First-principles data

At the r2SCAN level, monoclinic AcZn2PAs3N in #8 shows an average N nearest-neighbor distance of 1.641 Å and an average As nearest-neighbor distance of 2.310 Å.